Calculated properties

Compound; Space group; System; Functional; BEEF-vdW formation energy [eV per atom]; Bayesian error estimate for the energy of formation (BEEF-vdW) [eV per atom]; Spread of ΔE = E − E(competing-phase mixture) [meV atom⁻¹]; Fraction of the ensemble in which it is lower in energy than the mixture of competing phases [%]
Co6Fe2H; Fm-3m; compare: mixture; BEEF-vdW; 0.039; 0.015; 10; 0.00